Simulation summary

trigonal Al3 Cu2 in P-3m1, #164, Ga(Al) center (6-fold site), 1 of 18 replaced
functional: GGA-PBEsol
average DOS within approximately ±0.4 eV of the Fermi level: 0.270 states/eV per atom

monoclinic Mo3 Nb1 S3 Se5 in Cm, #8, N(S) center (next to 2 Mo and 1 Nb), 1 of 6 replaced
functional: r²SCAN+D3(BJ)
remark: doubtful: the average over energy may be far from the value at the Fermi level itself, and can even change the other way
average DOS within approximately ±0.4 eV of the Fermi level: 0.309 states/eV per atom

monoclinic Mo2 S1 Te3 in Pm, #6
functional: LDA
average DOS within approximately ±0.4 eV of the Fermi level: 0.369 states/eV per atom

alpha-pentatantalum trisilicide
functional: r²SCAN
average DOS within approximately ±0.4 eV of the Fermi level: 0.336 states/eV per atom

tetragonal Au1 Ge1 P2 in I-42d, #122
functional: rev-vdW-DF2
average DOS within approximately ±0.4 eV of the Fermi level: 0.432 states/eV per atom

trigonal Hf1 Te6 Ti1 Zr1 in P3m1, #156, neutral Zr(i) center, 36-atom supercell
functional: SOGGA11
average DOS within approximately ±0.4 eV of the Fermi level: 0.472 states/eV per atom

monoclinic Ge6 Mo3 Si2 Ta1 in Pm, #6, W(Mo) center (next to 5 Ge and 4 Si), 1 of 6 replaced
functional: MVS
average DOS within approximately ±0.4 eV of the Fermi level: 0.198 states/eV per atom

trigonal Nb1 P1 V1 in P31m, #157, neutral Nb(V) center, 27-atom supercell
functional: HSE03
average DOS within approximately ±0.4 eV of the Fermi level: 0.484 states/eV per atom